* Co4P4Se3S (R3): GW (G0W0 from PBEsol) calculated smallest direct gap 1.670 eV
* Pb3STe2 (Immm), +3% biaxial strain in the (010) plane, other dimensions held: mTASK calculated smallest direct gap 1.611 eV